Computed values

We ran DFT (r2SCAN) on the Va_Au× defect in Zr4AuN3 (P63/mmc, hexagonal) (48-atom cell) and found that its density of states N(E) averaged over approximately E_F ± 0.4 eV is 0.408 states/eV per atom. We ran DFT-PBEsol on CaNiPN (100) (P4/nmm, tetragonal) (5.4 Å film) and found that its work function is 3.33 eV.